First-principles data

With HSE06, we obtain for Sc3AlN4 in Pmmm (under +0.75% of biaxial strain in the (100) plane ({110} on the underlying cubic axes)) a theoretical widest gap near the Fermi level of 1.363 eV and a theoretical gap between filled and empty levels of 1.363 eV.

With PBEsol, we obtain for NaBiSe2 (001) in Fd-3m, #227 (15.1 Å thick film) an ionization energy of 4.92 eV.

Calculations on a 2D form of antimony(III) telluride in R-3m, #166 (thickness of 3 layers) with HSE06 yield an ionization energy of 4.73 eV.

Calculations on Cl_N (site 5 of 6) in TiTa2Nb3N6 in P3m1, #156 (Cl doping level: 4.17%) with PBEsol yield a density of states within about 0.4 eV of the Fermi level of 0.236 states/eV per atom.

Calculations on HZO (010) in P21/m, #11 (3.6 Å thick film) with PBE yield an electron affinity of 2.59 eV.

With PBE+D3(BJ), we obtain for a 2D form of HfSnS4 in P2/m, #10 (number of layers: 1) an electron affinity of 6.20 eV.

Calculations on Co2Ni2Cu in R-3m, #166 with LDA yield a density of states within about 0.2 eV of the Fermi level of 1.116 states/eV per atom, a spin polarisation near the Fermi level of -68.06 % and a largest spin moment on one atom of 1.476 μB.

With PBEsol, we obtain for neutral V_S in thallium bismuth sulfide in R-3m, #166 (28 atoms per supercell) a mean outward shift of the defect site's first shell of neighbours of -0.077 Å and a largest shift of a host atom of 0.155 Å.